* InGaZnO₄ (P2/m, monoclinic), Al_{Ga}-Oᵢ, with its cations ordered, net spin 1 μB at charge +1 and 0 μB at charge 0: HSE06 hybrid DFT (remark: from an extrapolated curve; such barriers missed their lab check, and real ones can be far lower) activation barrier for capture of an electron at charge +1, Marcus model 0.16 eV, classical activation energy for hole capture at charge 0, from the CC diagram 0.05 eV, Marcus barrier height for hole trapping at the defect with charge 0 0.07 eV